Q: What does HSE give for the V_{Ga}⁰ defect in La5GaAl2 (#140) (32 atoms per supercell, pure elements as reference) (remark: doubtful: it includes the strain energy of another functional's geometry)?
A: The formation energy is 1.9 eV.